Computed values

## MoRh₈ (#139), -3% (001) biaxial strain, out-of-plane dimension fixed
PBEsol results
DOS within ~0.2 eV of E_F: 0.941 states/eV per atom
strain energy E_s: 57.71 meV per atom
direction-averaged in-plane stress σ_ip (positive for tension): -23.79 GPa

## Ta₃Pt₅ (#65)
LDA (VWN) results
DOS within ~0.2 eV of E_F: 0.689 states/eV per atom

## Ta₇Ni (#229)
LDA results
DOS within ~0.2 eV of E_F: 1.005 states/eV per atom

## MoPtCo₆ (#123)
PBEsol+SOC results
DOS within ~0.2 eV of E_F: 1.131 states/eV per atom
largest on-site spin moment: 1.348 μB
maximum absolute local orbital moment: 0.065 μB

## Pt2Ni3Si4 (P3m1)
mBEEF results
DOS within ~0.2 eV of E_F: 0.428 states/eV per atom

## PtPdNi₃ (#44)
r2SCAN results
DOS within ~0.2 eV of E_F: 0.986 states/eV per atom
degree of spin polarisation around E_F: -70.22 %
largest on-site spin moment: 0.864 μB

## Ba₂Pt₄GeSb₃ (#115), biaxial ε_∥ = +0.8%, (110) plane
OFR2 results
remark: doubtful
DOS within ~0.2 eV of E_F: 0.571 states/eV per atom

## Mo₂Nb₂CN (#156)
r2SCAN results
DOS within ~0.2 eV of E_F: 0.504 states/eV per atom

## ZrCu₂Sn (#194), biaxial ε_∥ = -3.6%, (0001) plane
SOGGA results
DOS within ~0.2 eV of E_F: 0.189 states/eV per atom
strain energy E_s: 41.03 meV per atom
direction-averaged in-plane stress σ_ip (positive for tension): -11.40 GPa

## Dy₂Pt₅Si₂ (#123)
PBEsol results
remark: doubtful
DOS within ~0.2 eV of E_F: 1.886 states/eV per atom

## AuSi₄Sb₂ (#12), +2% (001) biaxial strain, out-of-plane dimension fixed
HSE06 results
DOS within ~0.2 eV of E_F: 0.258 states/eV per atom
strain energy E_s: 9.634 meV per atom
direction-averaged in-plane stress σ_ip (positive for tension): 3.341 GPa

## Ru₃Ni₂Co₂ (#166)
PBEsol results
DOS within ~0.2 eV of E_F: 1.282 states/eV per atom
degree of spin polarisation around E_F: -43.07 %
largest on-site spin moment: 1.571 μB

## B20 NiSi, +3% [001]/[110] shear strain
LDA results
DOS within ~0.2 eV of E_F: 0.337 states/eV per atom

## WHf₂SSe₅ (#8)
optB88-vdW results
DOS within ~0.2 eV of E_F: 0.493 states/eV per atom

## BaCuZn₂ (#63), ε_[100] = +0.75%, uniaxial
PBEsol results
DOS within ~0.2 eV of E_F: 0.507 states/eV per atom
strain energy E_s: 0.265 meV per atom
uniaxial stress (tension positive): 0.411 GPa

## MgAu2CoC (P4/mmm), on the lattice of MgRh2CoC
MS-B86bl results
DOS within ~0.2 eV of E_F: 0.441 states/eV per atom
degree of spin polarisation around E_F: -61.73 %
largest on-site spin moment: 1.243 μB

## Sc2Ru4GaTl (P4/mmm)
WC results
DOS within ~0.2 eV of E_F: 1.230 states/eV per atom

## HfZrCuAuSn₄ (#25)
vdW-DF3-opt2 results
DOS within ~0.2 eV of E_F: 0.487 states/eV per atom

## K2NiF4-type Sr₂CrO₄
TPSS results
DOS within ~0.2 eV of E_F: 0.405 states/eV per atom
degree of spin polarisation around E_F: 99.68 %
largest on-site spin moment: 1.850 μB

## InGa2 (I4/mmm), +3% biaxial strain in the (001) plane
HSE06 results
DOS within ~0.2 eV of E_F: 0.389 states/eV per atom
average Fermi velocity: 14.29 10⁵ m/s

## TaNb₆ (#139), +2.4% (001) biaxial strain, out-of-plane dimension fixed
PBEsol results
DOS within ~0.2 eV of E_F: 1.589 states/eV per atom
strain energy E_s: 23.84 meV per atom
direction-averaged in-plane stress σ_ip (positive for tension): 8.604 GPa

## MoIrCuAl₅ (#156)
r2SCAN results
DOS within ~0.2 eV of E_F: 0.538 states/eV per atom

## Sc₂FeCo₃ (#166), biaxial ε_∥ = +1.6%, (0001) plane
PBEsol results
DOS within ~0.2 eV of E_F: 1.122 states/eV per atom
degree of spin polarisation around E_F: -22.82 %
largest on-site spin moment: 2.024 μB
E_MCA (positive: easy axis, negative: easy plane): -0.081 meV per atom
uniaxial magnetocrystalline anisotropy constant K_u (positive for easy axis): -0.976 MJ/m³
μ_orb of the most magnetic element: 0.041 μB

## C11b Cr₂Al, ε_[001] = +0.5%, uniaxial
r2SCAN results
DOS within ~0.2 eV of E_F: 0.779 states/eV per atom
average Fermi velocity: 3.037 10⁵ m/s
strain energy E_s: 0.230 meV per atom
uniaxial stress (tension positive): 1.231 GPa